Crystal; Space group; Case; Theory; Remark; Result
Mg2InN; P-3m1; -; PBEsol; -; "density 4.39 g/cm³; energy above competing phases 44 meV/atom; states at Fermi level 0.21 per eV per atom"
GaBe₂CuTe₄; #121; temperature: 300; Boltzmann equation in PET-MAD, on a structure that the potential relaxed and DFT didn't; -; "share of the lattice thermal conductivity that is tunnelling between modes at 300 K by the Boltzmann equation in a learned potential 0.40 %; share of the heat-carrying phonons' scattering that is by four-phonon collisions at 300 K by the Boltzmann equation in a learned potential 12.0 %; free path beyond which half of the heat is carried at 300 K by the Boltzmann equation in a learned potential 180.9 nm; lattice thermal conductivity along a at 300 K by the Boltzmann equation in a learned potential 18.93 W/(m K); lattice thermal conductivity along b at 300 K by the Boltzmann equation in a learned potential 18.93 W/(m K); lattice thermal conductivity along c at 300 K by the Boltzmann equation in a learned potential 15.94 W/(m K)"
ScGaTeO6; P42nm; (110) surface; r2SCAN; -; surface energy 1.2 J/m²
GaLiTe₂; #156; -; r2SCAN+rVV10; -; "density 4.79 g/cm³; energy above competing phases 129 meV/atom; cohesive energy 3.00 eV/atom"
Be2GaGeON3; Pmn21; temperature: 300, grain: 20; Boltzmann equation in PET-MAD, on a structure that the potential relaxed and DFT didn't; -; mean lattice thermal conductivity in grains of 20 nm at 300 K by the Boltzmann equation in a learned potential 2.66 W/(m K)
CoGaB₂O₆; #148; temperature: 300, mass of: Ga, mass: 27.0; Boltzmann equation in r2SCAN+U, with Ga's mass set to 27; -; "share of the lattice thermal conductivity that is tunnelling between modes at 300 K by the Boltzmann equation in r2SCAN+U, with one element's mass changed 0.98 %; share of the heat-carrying phonons' scattering that is by four-phonon collisions at 300 K by the Boltzmann equation in r2SCAN+U, with one element's mass changed 2.4 %; free path beyond which half of the heat is carried at 300 K by the Boltzmann equation in r2SCAN+U, with one element's mass changed 63.4 nm; lattice thermal conductivity along a at 300 K by the Boltzmann equation in r2SCAN+U, with one element's mass changed 40.40 W/(m K); lattice thermal conductivity along b at 300 K by the Boltzmann equation in r2SCAN+U, with one element's mass changed 40.40 W/(m K); lattice thermal conductivity along c at 300 K by the Boltzmann equation in r2SCAN+U, with one element's mass changed 32.69 W/(m K)"
Tc₅Si₃; #123; spin-orbit: if heavy; anisotropic Eliashberg theory in r2SCAN; -; superconducting temperature by anisotropic Eliashberg theory in r2SCAN, with any correction for spin-orbit coupling 4.4 K
stannite-type HgCu₂SiTe₄; -; temperature: 600, bands: hse06, carriers: electrons, doping: 19; strained cells' levels (r2SCAN, without spin-orbit coupling); -; electrons' deformation potential 4.4 eV
GdCuO2; I41/amd; -; Boltzmann equation in the hybrid HSE06; without scattering by spins; "ratio of the best direction's lattice thermal conductivity to the worst's at 300 K by the Boltzmann equation in HSE06 1.75; lattice thermal conductivity in HSE06 at 300 K in the worst direction 4.50 W/(m K); mean lattice thermal conductivity at 300 K by the Boltzmann equation in HSE06 6.78 W/(m K)"
Be₃As₂; #122; -; r2SCAN+rVV10; -; "density 4.01 g/cm³; energy above competing phases 13 meV/atom; cohesive energy 3.73 eV/atom"
CaB₄; #127; -; r2SCAN; -; resistivity at 300 K of a square wire 8 nm wide in r2SCAN 62.0 μΩ cm
Bi₆Ba₅O₁₈; #150; -; r2SCAN; -; "width of the clear window above the lowest plasmon 0.50 eV; width of the hyperbolic range of photon energy 0.00 eV; chroma C* 15; lightness L* 35; redness a* -9; yellowness b* -12"